Computed values

| formula | space group | case | functional | remark | result |
|---|---|---|---|---|---|
| trigonal TaSnSSe3 | P3m1 | - | HSE06+D3(BJ) | - | softest optical mode frequency at q = 0 (negative if unstable) 30.00 1/cm |
| SiGe | Amm2 | +1.5% shear strain between [100] and [001] | r2SCAN | - | softest optical mode frequency at q = 0 (negative if unstable) 75.86 1/cm |
| CdSc2Se4 | P-42m | - | r2SCAN | - | softest optical mode frequency at q = 0 (negative if unstable) 51.86 1/cm; mean electronic dielectric constant ε∞ 5.556; long-wavelength refractive index n∞ averaged over polarisation directions 2.357; birefringence (ne − no) -0.051 |
| trigonal TiSnS2Te2 | P3m1 | - | r2SCAN+D3(BJ) | - | softest optical mode frequency at q = 0 (negative if unstable) 19.04 1/cm |
| rhombohedral Ta2ZnC (tantalum zinc carbide) | R3m | - | r2SCAN | - | softest optical mode frequency at q = 0 (negative if unstable) 108.2 1/cm |
| orthorhombic intermetallic HfCrPt4 | Pmmm | - | HSE06 | not the ground state; doubtful: the run may have ended in a false, metastable or unconverged electronic or spin state | softest optical mode frequency at q = 0 (negative if unstable) -195.3 1/cm |
| AlZn3 | R-3m | +3% biaxial strain in the (0001) plane | HSE06 | doubtful: differences from other cells or methods may come from unequal k-meshes, smearings or other settings | softest optical mode frequency at q = 0 (negative if unstable) 58.40 1/cm |
| orthorhombic K3TaS2Se2 | Fmm2 | lattice fixed to that of Rb3TaS2Se2 | r2SCAN | - | softest optical mode frequency at q = 0 (negative if unstable) 42.42 1/cm; mean electronic dielectric constant ε∞ 3.424; long-wavelength refractive index n∞ averaged over polarisation directions 1.850 |
| tetragonal LuCo2Ge2 (lutetium cobalt germanide) | I4/mmm | +3% [001] uniaxial strain, lateral dimensions fixed | r2SCAN | - | softest optical mode frequency at q = 0 (negative if unstable) 94.68 1/cm |
| monoclinic intermetallic SrCu2Sn2 | C2/m | - | PET-MAD-S 1.6 (machine-learned potential) | - | softest optical mode frequency at q = 0 (negative if unstable) 75.88 1/cm |
| tetragonal intermetallic Sc2Zr2Cu | I4/mmm | - | MACE-MPA-0 (machine-learned potential) | - | softest optical mode frequency at q = 0 (negative if unstable) 75.28 1/cm |
| tetragonal intermetallic Ag5Al | P4/mmm | -0.75% uniaxial strain parallel to [100] | PET-OMAD-S (machine-learned potential) | - | softest optical mode frequency at q = 0 (negative if unstable) 55.56 1/cm |
| rhombohedral Sc3In3ZrSe8 (scandium indium zirconium selenide) | R-3m | - | r2SCAN | - | softest optical mode frequency at q = 0 (negative if unstable) 24.36 1/cm |
| tetragonal intermetallic WPtRu | P4/nmm | - | HSE06 | - | softest optical mode frequency at q = 0 (negative if unstable) 49.57 1/cm |
| tetragonal Hf2GaSb3 (hafnium gallium antimonide) | P-4m2 | at p = 4.5 GPa | HSE06 | - | softest optical mode frequency at q = 0 (negative if unstable) 84.30 1/cm |
| tetragonal intermetallic Cd4Co | I4/m | under biaxial strain of +2.25% in the (001) plane, other dimensions fixed | r2SCAN | doubtful | softest optical mode frequency at q = 0 (negative if unstable) 15.73 1/cm |